Calculated properties

1. α-Al2O3 (space group R-3c), Ca on Al's site next to Ge on Al's site, in its lowest form at each charge: hybrid DFT (HSE06) (remark: not checked against measurements) relaxation volume (charge +1, Fermi level at the valence band top) 13.7 Å³, relaxation volume (charge +1, Fermi level at the conduction band bottom) 21.9 Å³
2. amorphous InZnO_x (In/Zn = 1/5), O atom (neighbours Zn at 1.95 Å (which has 4 O), Zn at 2.02 Å (4 O), Zn at 2.03 Å (4 O), Zn at 2.34 Å (3 O); 2.5 Å from the defect) at an O vacancy holding one H (charge -1; as H on metal; the missing O was bonded to 1 In and 3 Zn; nearest metals Zn at 1.7 Å, Zn at 1.9 Å, In at 2.1 Å, Zn at 2.6 Å and Zn at 2.9 Å): r²SCAN ΔSCF (remark: not checked against measurements; a learned potential made the glass; it may ionize in a larger cell; metals trap two of the electrons, and in HSE06 such forms are almost never as stable as charge +1; without the cell's charged background, about 0.2 eV higher per unit of positive charge) core-level O 1s binding-energy shift (relative to its element's mean in the defect-free film) -0.56 eV
3. SiH2Cl2* → SiH2Cl* + Cl* step on Si-terminated Mo3Si(110) at a CO precoverage of 3.0 nm⁻², cell cross-section 1.35 nm^2: rev-vdW-DF2 (remark: not checked against measurements; an adsorbed state may be short-lived; it may split as it lands) reaction energy (each species adsorbed separately) -0.04 eV
4. ZrSiO4 in the amorphous state, one Ne atom, lowest-energy site in one cell, centered 2.55 Å from the nearest atom of the pristine glass, shortest contact Ne–O 2.64 Å: rev-vdW-DF2 on r²SCAN+rVV10 geometries (remark: not checked against measurements; a learned potential made the glass) solution energy (from the free gas, negative if bound) 0.05 eV